First-principles data

Calculations on NbNiGe$_2$Si$_2$ (space group F222, orthorhombic) with DFT (PBE) yield a D$_{calc}$ of 6.543 g/cm3, a mean NN distance of 2.687 Å, a cell length a of 4.720 Å, a lattice parameter b of 8.195 Å, a lattice parameter c of 9.265 Å and a mean distance between the niobium site and the 10 closest atoms of 2.713 Å. Calculations on Co$_2$PtNi (space group P4/mmm, tetragonal) with DFT (PBEsol) yield a D$_{calc}$ of 13.18 g/cm3, a mean NN distance of 2.531 Å, a cell length a of 3.580 Å, a lattice parameter c of 3.654 Å and a mean distance between the cobalt site and the 12 closest atoms of 2.549 Å. With DFT (PBEsol), we obtain for Mo$_2$Rh (space group Fm-3m, cubic) a D$_{calc}$ of 9.444 g/cm3, a mean NN distance of 2.563 Å, a cell length a of 5.919 Å and a mean distance between the rhodium site and the 8 closest atoms of 2.563 Å. With DFT (PBEsol), we obtain for In$_2$GaAl$_2$Sb$_5$ (space group R3m, rhombohedral) a D$_{calc}$ of 5.125 g/cm3, a mean NN distance of 2.689 Å, a cell length a of 4.451 Å, a lattice parameter c of 54.50 Å and a mean distance between the antimony site and the 4 closest atoms of 2.727 Å. With DFT (PBEsol), we obtain for InGaB$_2$N$_4$ (space group P3m1, trigonal) a D$_{calc}$ of 5.777 g/cm3, a mean NN distance of 1.698 Å, a cell length a of 2.945 Å, a lattice parameter c of 10.04 Å and a mean distance between the boron site and the 4 closest atoms of 1.713 Å. With DFT (PBE), we obtain for VMnAlC (space group P3m1, trigonal) (P3m1 order with 17% unlike pairs) a D$_{calc}$ of 5.181 g/cm3, a mean NN distance of 2.158 Å, a cell length a of 2.897 Å and a lattice parameter c of 25.55 Å. Calculations on ScYN$_2$ (space group P4/mmm, tetragonal) with DFT (PBEsol) yield a D$_{calc}$ of 5.236 g/cm3, a mean NN distance of 2.337 Å, a cell length a of 3.314 Å, a lattice parameter c of 4.674 Å and a mean distance between the yttrium site and the 6 closest atoms of 2.341 Å. Calculations on Ni$_2$FeCo (space group Pmm2, orthorhombic) with DFT (PBE) yield a D$_{calc}$ of 8.697 g/cm3, a mean NN distance of 2.488 Å, a cell length a of 2.501 Å, a lattice parameter b of 4.056 Å, a lattice parameter c of 4.370 Å and a mean distance between the nickel site and the 12 closest atoms of 2.500 Å. With DFT (PBEsol), we obtain for Te (space group Pm-3m) (-0.75% biaxial strain in the (110) plane) a D$_{calc}$ of 6.821 g/cm3, a mean NN distance of 3.128 Å, a minimum first-shell coordination distance d$_{min}$ of Te of 3.128 Å, a distance from tellurium to the furthest atom in its first coordination sphere of 3.152 Å and a (110) out-of-plane strain of 0.770 %. As measured, unstrained Te (trigonal, P3121) has a density of 6.2 g/cm³ (298 K). With DFT (PBEsol), we obtain for ordered CdSe$_{0.25}$S$_{0.75}$ (space group P-43m, cubic) a D$_{calc}$ of 5.060 g/cm3, a mean NN distance of 2.544 Å, a cell length a of 5.897 Å and a mean distance between the cadmium site and the 4 closest atoms of 2.554 Å. With DFT (PBE), we obtain for BaAl$_2$PbO$_6$ (space group R32, rhombohedral) a D$_{calc}$ of 7.019 g/cm3, a mean NN distance of 2.045 Å, a cell length a of 5.463 Å and a lattice parameter c of 13.58 Å. Calculations on Cu$_2$O (space group R-3m, rhombohedral) with DFT (PBEsol) yield a D$_{calc}$ of 3.915 g/cm3, a mean NN distance of 1.837 Å, a cell length a of 6.317 Å, a lattice parameter c of 10.54 Å and a mean distance between the oxygen site and the 4 closest atoms of 1.841 Å. Experimentally, Cu2O (cubic, Pn-3m) has a density of 6 g/cm³.